{"formula": "α-Al2O3", "case": "Ni interstitial (Ni_i), charge +1, spin 1/2, about Ci symmetry, nucleus: Al with 6 O at 1.83 to 2.03 Å, 2.81 Å from the atom with the most spin, mean of 2 alike", "xc": "HSE", "remark": "the isotropic part lacks core polarization", "²⁷Al isotropic hyperfine coupling constant [MHz]": -1.12, "²⁷Al dipolar hyperfine coupling b (A∥ = a_iso + 2b) [MHz]": 0.86}
{"formula": "wurtzite AlN", "sg": "P63mc", "case": "S on N's site next to Zr on Al's site, charge -1, spin 1/2, about C1 symmetry, nucleus: Al with 4 N at 1.86 to 1.96 Å, 2.68 Å from the atom with the most spin", "xc": "HSE", "remark": "the ground state is unsure; the isotropic part lacks core polarization", "²⁷Al isotropic hyperfine coupling constant [MHz]": -6.36, "²⁷Al dipolar hyperfine coupling b (A∥ = a_iso + 2b) [MHz]": 2.58}